Calculated properties

AlI5NbSe2 in C2/m; r2SCAN+rVV10; energy relative to the most stable decomposition products 15 meV atom⁻¹
As2BaSr2(0001) surface in P-3m1; r²SCAN (remark: on (0001), N next to Sr, H to As); NH3 dissociated-state energy with the fragments next to each other (r2SCAN meta-GGA) -0.09 eV
Cr6Mn4Si2Te15 in P31m; r2SCAN+rVV10; net magnetization 0.8 μB/atom
TiNb3Co4Ge4 in P-43m; r²SCAN (remark: the magnetic order is undecided); net magnetization 0.0 μB/atom
Ag5Cu(11-2) surface in C2/m; the study of adsorption in HSE06+D4 (starting from r2SCAN's structures); HSE06+D4 adsorption energy of hydrogen -0.05 eV; E_ads of CO (HSE06+D4) -0.75 eV; ΔΔE_ads(H − CO) with the D4-corrected HSE06 hybrid functional 0.70 eV
hcp Ir in P63/mmc; r²SCAN; D_calc 22.38 g/cm^3; energy relative to the most stable decomposition products 90 meV atom⁻¹; cohesive energy of the solid 7.03 eV per atom; electronic density of states at the Fermi level N(E_F) 1.11 per eV per atom; vs lab value: Ir (Fm-3m): cohesive energy = 690 kJ/mol (heat of atomization at 298 K); Ir (fcc, Fm-3m): density = 22.42 g/cm³ (293 K)
Al4GaGeRu4 in P4mm; r²SCAN; E_f -0.6 eV per atom
H2KS3 in P-1; r²SCAN; D_calc 1.73 g/cm^3; energy relative to the most stable decomposition products 16 meV atom⁻¹; cohesive energy of the solid 2.88 eV per atom
GeMn6Si in P4/mmm; r²SCAN; E_f -0.2 eV per atom
As7Se18Tb19 in Cm; r2SCAN+rVV10; D_calc 6.82 g/cm^3; energy relative to the most stable decomposition products 28 meV atom⁻¹
CaCs2O4Si in I-4; HSE; calculated minimum direct energy gap 5.32 eV
LiMnSe2(10-12) surface in P-3m1; r²SCAN; surface energy per unit area 0.3 J/m^2
CsCu4P2 in R-3m; r²SCAN; γ (most stable face and termination) 0.41 J/m^2
O19Ti10(110) surface in C2/m; GGA-PBEsol; surface energy per unit area 0.7 J/m^2
lithium perrhenate (LiReO4) in Cmcm; r²SCAN; D_calc 5.35 g/cm^3; energy relative to the most stable decomposition products 11 meV atom⁻¹; cohesive energy of the solid 5.40 eV per atom; vs lab value: LiReO4 (phase not stated): density = 4.61 g/cm³
O6Sn3W in C2/c; GGA-PBEsol; bulk elastic modulus 27 GPa